{"compound": "elemental silicon-I", "system": "Bi_Si-Pt_Si, charge 0, spin 1/2, about Cs symmetry, nucleus: Si with 4 Si at 2.34 to 2.36 Å, 3.61 Å from the atom with the most spin, mean of 2 alike", "method": "PBEsol on HSE06 geometries", "remark": "the ground state is unsure; the isotropic part lacks core polarization", "isotropic ²⁹Si hyperfine coupling a [MHz]": -9.18, "axial ²⁹Si hyperfine coupling b (A∥ = a + 2b) [MHz]": -1.97}
{"compound": "4H-carborundum", "space_group": "P6₃mc", "system": "As_Si-Cl_C, 4H polytype, charge +1, spin 1/2, on the hexagonal site of C and the hexagonal site of Si, about Cs symmetry, nucleus: Si with 4 C at 1.89 to 1.90 Å, 2.65 Å from the atom with the most spin", "method": "r2SCAN on HSE06 geometries", "remark": "the isotropic part lacks core polarization", "isotropic ²⁹Si hyperfine coupling a [MHz]": 2.63, "axial ²⁹Si hyperfine coupling b (A∥ = a + 2b) [MHz]": -1.31}